DFT results

According to DFT-r2SCAN, the rhombohedral Sr2Ir3Sb (10-17) surface (R-3m, #166) has a work function of 2.95 eV. At the DFT-r2SCAN level, the hexagonal MgTa2N3 (11-20) surface (P63/mcm, #193) shows a work function of 3.46 eV.